Nb substituting for one Mo atom at a depth of 5.0 Å in Si-terminated tetragonal MoSi2(112) by rev-vdW-DF2 => height of the niobium atom over the uppermost atoms of the pristine surface -5.03 Å, off-center displacement of Nb 0.01 Å, shortest Nb–Si distance 2.58 Å, Bader charge of the niobium atom 0.69 e, maximum displacement of the host atoms 0.04 Å
CuAu-I ordered InGaAs2 [P-4m2], Si on In's site next to interstitial H, In and Ga in alternate (001) planes (the real alloy is mostly random), charge 0, Cs symmetry, atom: the defect's Si, with 1 H and 4 As as neighbours by r²SCAN => maximum eigenvalue of the atom's 3×3 on-site Hessian block (all other atoms frozen) 14.1 eV/Å², second-largest eigenvalue of the single-atom Hessian (all other atoms frozen) 13.1 eV/Å², on-site force constant along the softest direction (all other atoms fixed) 12.6 eV/Å²